DFT results

compound & symmetry & functional & net magnetization [μB per atom] \\
\hline
SnGeSe2 & R3m & HSE06 & 0.0 \\
Y4Tc6RuRh & P-3m1 & r2SCAN & 0.0 \\
AlTi2Nb2N5 & I4/mmm & r2SCAN & 0.0 \\
OsAsS & Pbca & r2SCAN+rVV10 & 0.0 \\
TiVRe2 & Fm-3m & r2SCAN & 0.0 \\
aluminum orthoborate & Cc & HSE06 & 0.0 \\
Cs4ZnBeSn2Te8 & Cc & r2SCAN & 0.0 \\
Ru2Te2SeS & P2_1 & optB86b-vdW & 0.0 \\